HSEsol gives BaAs2S4 (P2_1/c) a formation energy from the elements of -0.85 eV atom⁻¹. r²SCAN predicts that VFe3Al2 (Cmmm) has a formation energy from the elements of -0.20 eV atom⁻¹. r²SCAN gives YB (R-3m) a formation energy from the elements of -0.42 eV atom⁻¹. r²SCAN predicts that Ba5(BO3)3Cl (C222_1) has a formation energy from the elements of -3.05 eV atom⁻¹. r²SCAN+rVV10 predicts that Ni2BiSb (P-6m2) (no spin) has a formation energy from the elements of -0.13 eV atom⁻¹. r²SCAN+rVV10 gives AgZnGaSe3 (C2221) a formation energy from the elements of -0.61 eV atom⁻¹. r²SCAN+rVV10 predicts that La12Ni6Pb (Im-3) has a formation energy from the elements of -0.30 eV atom⁻¹. r²SCAN gives LiAsSe2 (Cc) a formation energy from the elements of -0.64 eV atom⁻¹.